DFT results

- MnO in I-4m2: SCAN maximum local spin moment 4.322 μ_B [observed: MnO (Fm-3m): ordered moment 5 μB (for Mn, neutron diffraction)]
- cubic Ga₄Sb₃As in P-43m: DFT (r2SCAN) (remark: doubtful: the gap is so narrow that the bands may be crossed or inverted) calculated Eg^dir 0.268 eV [observed: GaAs0.25Sb0.75 (alloy, F-43m): band gap 0.68 eV (polycrystal, 300 K, optical)]
- rhombohedral Co₃NiSi₄ in R3, +3% axial strain in the [1-100] direction: DFT (PBEsol) density of states within about 0.2 eV of the Fermi energy 0.405 states/eV per atom
- orthorhombic AsNbO₄ in Pmn2₁, +2.4% axial strain in the [001] direction: DFT-LDA calculated energy band gap 2.6 eV